At the rev-vdW-DF2 level, the band of the O-H stretch of weakly hydrogen-bonded OH bonded to Si (the lower in wavenumber of 2 such; 2 modes per cell) at the reacting site before the step Ru(chd)(CO)3 → Ru(chd)(CO)2* + CO (chd = 1,3-cyclohexadiene) on α-cristobalite SiO2(101) surface with 4.9 single silanol groups per nm² (simulation cell of 1.6 nm²) (remark: not checked against measurements) shows an infrared intensity per cell for polarization perpendicular to the surface of 32 km/mol.